Simulation summary

formula	space group	theory	computed least direct gap [eV]
Na4OI2	I4/mmm	HSE06	3.74